Computed values

Compound  Space group  Case  Theory  Nearest-neighbor Cr-Te distance (charge state +1) [Å]  Displacement of Cr from the lattice site in charge state +1 [Å]  Nearest-neighbor Cr-Te distance (charge state 0) [Å]  Displacement of Cr from the lattice site in charge state 0 [Å]  Nearest-neighbor Cr-Te distance (charge state -1) [Å]  Displacement of Cr from the lattice site in charge state -1 [Å]
Mg3CdTe4  P-43m  Cr on Mg's site, an ordered alloy  DD-RSH-CAM  2.71  0.10  2.79  0.01  2.81  0.01